Simulation summary

Tl substituting for Ga in LaPdGaAl [R3m] (1 in 8) was studied in DFT (r2SCAN), where its lattice constant a equals 4.293 angstrom, its cell parameter along the c axis equals 16.58 angstrom, its avg. dopant–NN distance (6 neighbors) equals 2.895 angstrom and its relative change in volume per atom equals 1.320 %.